DFT results

crystal & system & method & remark & result \\
\hline
Hf-substituted rutile TiO$_2$ (6 Hf_Ti per 8-f.u. cell) & single SQS, zero stress, space group Cm, ideal rutile axes with a ≤ b & r2SCAN+rVV10 & not checked against measurements & lattice parameter a 4.773 angstrom; lattice constant b 4.773 angstrom; unit cell parameter c 3.150 angstrom; V$_{cell}$/Z 35.88 Å3; maximum angular distortion of the unit cell from 90° 0.3 degrees \\
layered hexagonal (held flat) ZnO with Mg on 50% of the cation sites & clamped to the wurtzite phase's (0001) plane at -3% biaxial strain, one quasi-random Zn24Mg24O48 cell & r2SCAN & not checked against measurements & lattice parameter a 3.156 angstrom; c lattice parameter 5.286 angstrom \\
polar orthorhombic (Pca21) ZrO$_2$ with Al on 6.25% of the cation sites and W on 3.12% of the cation sites & σ = 0, single SQS configuration, Zr$_{29}$Al$_2$WO$_{64}$ & PBEsol & not checked against measurements & lattice parameter a 5.279 angstrom; b 5.021 angstrom; c lattice parameter 5.056 angstrom \\
rutile-phase TiO$_2$ in which, per 16 formula units, N occupies 2 of the O sites and 1 O site is left empty & stress-free Cm structure, most stable atomic arrangement found, ideal rutile cell setting (a ≤ b) & LDA & not checked against measurements & lattice parameter a 4.559 angstrom; lattice constant b 4.559 angstrom; unit cell parameter c 2.937 angstrom; V$_{cell}$/Z 30.52 Å3; maximum angular distortion of the unit cell from 90° 0.8 degrees \\
zincblende Al$_{0.75}$Sc$_{0.25}$N with 12.5% Y cation substitution & σ = 0, single SQS configuration, Al$_{30}$Sc$_{12}$Y$_6$N$_{48}$ & PBEsol & not checked against measurements & lattice parameter a 4.595 angstrom \\
wurtzite Al$_{0.75}$Sc$_{0.25}$N doped with Zr (6.25% of cation sites), charge-compensated by cation vacancies (2.08% of cation sites) & (0001) thin film under +1% biaxial strain, one quasirandom Al$_{32}$Sc$_{12}$Zr$_3$N$_{48}$ supercell & LDA & not checked against measurements & lattice parameter a 3.293 angstrom; c lattice parameter 4.789 angstrom \\
Pca2₁ Hf$_{0.5}$Zr$_{0.5}$O$_2$ with 3.12% Te on the cation sites & σ = 0, single SQS configuration, Zr$_{16}$Hf$_{15}$TeO$_{64}$ & r2SCAN+rVV10 & not checked against measurements & lattice parameter a 5.263 angstrom; b 5.048 angstrom; c lattice parameter 5.069 angstrom \\
wurtzite AlN alloyed with Dy at 16.7% of the cation sites & σ = 0, single SQS configuration, Al$_{40}$Dy$_8$N$_{48}$ & r2SCAN & not checked against measurements & lattice parameter a 3.227 angstrom; c lattice parameter 5.094 angstrom \\